Compound  Symmetry  Method  Bulk modulus [GPa]
Ca3 Mn1 N3  Cmcm  r2SCAN  95
Cu1 Si1 Ti1  Pnma  r2SCAN  161